Computed values

Task: estimate the r²SCAN result for wurtzite Al0.75Sc0.25N alloyed with Ca and Hf at 4.17% and 4.17% of the cation sites, respectively (stress-free, one quasi-random Al32Sc12Hf2Ca2N48 cell, uniform polarization reversal through the layered hexagonal structure) (remark: not checked against measurements).
Answer: polarisation switching barrier 110.2 meV per formula unit, energy of the switched state relative to the initial state, with the dopant sites unchanged 19.0 meV per formula unit and c-axis spontaneous polarization, half the polarization change on switching 110.4 μC/cm2